Simulation summary

Within r2SCAN meta-GGA, Ba4Au (Pm-3m, No. 221) is found to have a Ba 5p orbital occupancy per atom of 6.0, an EF-referenced center of mass of the occupied Ba 5p partial DOS of -14.75 eV, an Au 5d orbital occupancy per atom of 9.8 and an EF-referenced center of mass of the occupied Au 5d partial DOS of -4.91 eV.
Within r2SCAN+rVV10, SnGe3I8 (R-3m, No. 166) is found to have a Sn 5s orbital occupancy per atom of 2.0, a Sn 5s-band center vs. VBM (occupied states) of -5.27 eV, a Sn 5p orbital occupancy per atom of 1.7, a Ge 4s orbital occupancy per atom of 2.0, a Ge 4s-band center vs. VBM (occupied states) of -6.77 eV and a Ge 4p orbital occupancy per atom of 1.9.
Within r2SCAN meta-GGA, Zr4Co2In4Sn (P2/m, No. 10) is found to have an In 5p orbital occupancy per atom of 2.2, an EF-referenced center of mass of the occupied In 5p partial DOS of -2.96 eV, a Sn 5s orbital occupancy per atom of 1.3, an EF-referenced center of mass of the occupied Sn 5s partial DOS of -7.71 eV, a Sn 5p orbital occupancy per atom of 2.7 and an EF-referenced center of mass of the occupied Sn 5p partial DOS of -3.24 eV.
Within r2SCAN+rVV10, NaInSn2Br8 (P2/m) is found to have an In 5s orbital occupancy per atom of 0.9, an In 5s-band center vs. VBM (occupied states) of -6.56 eV, an In 5p orbital occupancy per atom of 1.5, a Sn 5s orbital occupancy per atom of 1.9, a Sn 5s-band center vs. VBM (occupied states) of -5.10 eV and a Sn 5p orbital occupancy per atom of 1.4.
VPd9Au2 (P4/mmm, No. 123) was studied in r2SCAN meta-GGA, where its V 3d orbital occupancy per atom equals 3.6, its EF-referenced center of mass of the occupied V 3d partial DOS equals -2.15 eV, its Pd 4d orbital occupancy per atom equals 9.3, its EF-referenced center of mass of the occupied Pd 4d partial DOS equals -2.57 eV, its Au 5d orbital occupancy per atom equals 9.7 and its EF-referenced center of mass of the occupied Au 5d partial DOS equals -4.06 eV.
Ti4RhPt3 (Pm, No. 6) was studied in r2SCAN meta-GGA, where its Ti 3d orbital occupancy per atom equals 2.8, its EF-referenced center of mass of the occupied Ti 3d partial DOS equals -2.34 eV, its Rh 4d orbital occupancy per atom equals 8.3, its EF-referenced center of mass of the occupied Rh 4d partial DOS equals -3.13 eV, its Pt 5d orbital occupancy per atom equals 8.9 and its EF-referenced center of mass of the occupied Pt 5d partial DOS equals -4.31 eV.
Within r2SCAN meta-GGA, Y3Pt2AuIn3 (P-62m, No. 189) is found to have an Y 4d orbital occupancy per atom of 2.0, an EF-referenced center of mass of the occupied Y 4d partial DOS of -2.50 eV, a Pt 5d orbital occupancy per atom of 9.0, an EF-referenced center of mass of the occupied Pt 5d partial DOS of -3.30 eV, an Au 5d orbital occupancy per atom of 9.5 and an EF-referenced center of mass of the occupied Au 5d partial DOS of -5.25 eV.
Within r2SCAN meta-GGA, EuCuTeO6 (P-31c, No. 163) is found to have a Eu 5d orbital occupancy per atom of 1.0, a Eu 5d-band center vs. VBM (occupied states) of -3.26 eV, a Eu 4f orbital occupancy per atom of 6.2, a Eu 4f-band center vs. VBM (occupied states) of -1.04 eV, a Cu 3d orbital occupancy per atom of 8.9 and a Cu 3d-band center vs. VBM (occupied states) of -3.54 eV.
BiCuIrO5 (P-1, No. 2) was studied in r2SCAN+U, where its Bi 6s orbital occupancy per atom equals 1.7, its EF-referenced center of mass of the occupied Bi 6s partial DOS equals -9.60 eV, its Bi 6p orbital occupancy per atom equals 1.3, its EF-referenced center of mass of the occupied Bi 6p partial DOS equals -4.72 eV, its Cu 3d orbital occupancy per atom equals 9.2 and its EF-referenced center of mass of the occupied Cu 3d partial DOS equals -4.20 eV.
Within r2SCAN meta-GGA, LaY2Pd (Pnma, No. 62) is found to have a La 5d orbital occupancy per atom of 2.3, an EF-referenced center of mass of the occupied La 5d partial DOS of -1.36 eV, a La 4f orbital occupancy per atom of 0.1, an EF-referenced center of mass of the occupied La 4f partial DOS of -1.53 eV, an Y 4d orbital occupancy per atom of 1.9 and an EF-referenced center of mass of the occupied Y 4d partial DOS of -1.28 eV.
Rb6U2Mo4O21 (P-1, No. 2) was studied in r2SCAN meta-GGA, where its Mo 4d orbital occupancy per atom equals 3.4, its Mo 4d-band center vs. VBM (occupied states) equals -3.74 eV, its O 2p orbital occupancy per atom equals 4.7 and its O 2p-band center vs. VBM (occupied states) equals -2.06 eV.
CaEu2AsBr3 (P4/mmm, No. 123) was studied in r2SCAN+rVV10, where its As 4p orbital occupancy per atom equals 4.3, its EF-referenced center of mass of the occupied As 4p partial DOS equals -2.36 eV, its Br 4p orbital occupancy per atom equals 5.4 and its EF-referenced center of mass of the occupied Br 4p partial DOS equals -5.48 eV.